crystal  space group  theory  calculated bandgap [eV]
MgAg2GeSe4  C2  PBE0  2.26